r2SCAN+rVV10//rev-vdW-DF2 gives Ru(CH3)Cp(CO)2 adsorbed on Ru(0001) precovered with 10.1 O per nm² (1.59 nm² of surface per periodic cell) (remark: the same calculation in rev-vdW-DF2 missed its lab check on clean surfaces; it may split as it lands) a change in adsorption energy relative to the clean surface (positive = weaker binding) of 1.50 eV.

optB88-vdW//rev-vdW-DF2 predicts that nitrogen atom on iridium (111) at a Me-amd precoverage of 2.5 per nm² (1.61 nm² cell, Me-amd: N,N'-dimethylacetamidinate) (remark: the same calculation in rev-vdW-DF2 missed its lab check on clean surfaces; the clean surface's cell may differ in width) has a change in adsorption energy relative to the clean surface (positive = weaker binding) of -0.02 eV.